Simulation summary

Within LDA+U, PtTmP (P-6m2) is found to have a calculated Eg of 0.00 eV.